First-principles data

Crystal & Symmetry & Theory & Remark & ΔE_mix vs. P2/c Ti2SiGe3 and P2/c Ti2TaGe3 [meV atom⁻¹] \\
\hline
TaTi4SiGe6 & P2 & LAK & doubtful: the cell and its end members may not have kept one structure & -13.05 \\